Computed values

When one impact of a neutral 14.3 eV Xe atom on pristine platinum (111) surface (45° off normal, 0 K slab, initial line of flight 1.69 and 0.41 Å from two Pt atoms of the top layer, depth z positive into the slab from the outermost host atom) is calculated with r2SCAN molecular dynamics (remark: one trajectory, not a mean), the kinetic energy of the slab (at 284.4 fs) is 2.29 eV.

When one impact of a neutral 8 eV He atom on pristine tungsten (100) surface (normal impact, aim point at in-plane distances of 1.87 and 1.94 Å from two outermost-layer W atoms, sample at 0 K, depths referenced to the topmost host atom, negative outward) is calculated with r2SCAN molecular dynamics (remark: one trajectory, not a mean), the kinetic energy of the slab (at 0.7 fs) is 0.00 eV, the kinetic energy of the slab (at 4 fs) is 0.00 eV, the kinetic energy of the slab (at 7.4 fs) is 0.00 eV, the kinetic energy of the slab (at 11 fs) is 0.00 eV, the kinetic energy of the slab (at 15.1 fs) is 0.01 eV and the kinetic energy of the slab (at 21.1 fs) is 0.16 eV.